According to PBEsol+DMFT, NiPbH$_{6}$ (R$\bar{3}$m, rhombohedral) has a largest long-lived d-shell local moment in the paramagnetic state of 0.003 μB and a maximum short-time (τ = 0) d-shell moment of 0.926 μB.